- Cu3Sn (space group P6_3/mmc), dilute Mo dopant: DFT-r2SCAN (remark: it replaces Cu; with a chemical potential of 0.0 eV for the replaced atom) impurity solution energy relative to its pure element 1.41 eV
- InGaZnO4 (space group P2/m), W–F complex (W_In–F_O), alloy with ordered site occupancy: DFT-r2SCAN (remark: at or just beyond a band edge in HSE06) double donor level (+2/+1) above E_v 2.29 eV